Calculated properties

Compound	Space group	Case	Method	Remark	Result
lead zinc selenide (Pb₅ZnSe₆)	#12	at the lattice parameters of Pb₅CdSe₆	HISS+SOC	-	calculated electronic band gap 0.9 eV
MgSc₂Pd₃ intermetallic	#123	-	MS-PBEl	doubtful	density of states within about 0.2 eV of the Fermi energy 0.469 states/eV per atom
Ge₂BiInTe₅	#8	-	DFT (PBEsol)	-	cell volume per atom 30 Å^3/atom
Hg4CdSe4Te	Imm2	-	DFT (PBEsol)	-	bulk elastic modulus 49 GPa
zinc carbide (Zn₂C)	#164	-	PET-MAD-S 1.6 (machine-learned potential)	-	lowest zone-centre optic mode frequency (negative when imaginary) 170.1 1/cm
YScCu2Ge2	P3m1	-	SevenNet-l3i5 (machine-learned potential)	-	Voigt–Reuss–Hill shear modulus 41.49 GPa; E_Hill 108.2 GPa; C11 162.2 GPa; C12 75.45 GPa; C13 66.27 GPa; C33 107.5 GPa
strontium yttrium silver sulfide (Sr₂YAgS₄)	#10	-	SevenNet-l3i5 (machine-learned potential)	-	Voigt–Reuss–Hill shear modulus 24.42 GPa; E_Hill 64.23 GPa; Voigt-Reuss-Hill Poisson ratio ν_VRH 0.315; longitudinal sound velocity vl (polycrystalline) 4.625 km/s; S-wave velocity of the polycrystalline material 2.403 km/s; Debye temperature derived from elastic moduli 275.5 K
Cd2HgZn3Te6	P3m1	-	DFT (PBEsol)	-	cell volume per atom 31 Å^3/atom